Computed values

Q: What does LDA give for CoNi4Al3 (space group Cmmm) (remark: doubtful: it includes the strain energy of another functional's geometry)?
A: The energy of mixing from Co5Al3 and Ni5Al3 in the Cmmm structure is 18.26 meV/atom.